At the r2SCAN level, a Ga atom (bonded to 4 O; 3.80 Å from the defect) at interstitial H (charge +1; as a hydroxyl; nearest metals Ga at 2.4 Å, In at 2.8 Å, Ga at 2.8 Å, In at 3.0 Å and Ga at 3.1 Å) in amorphous indium-gallium oxide (1:2 In:Ga) (remark: such values missed their lab check; a learned potential made the glass) shows a quadrupole coupling C_Q of ⁷¹Ga of 22.2 MHz and a field-gradient asymmetry η of 0.40.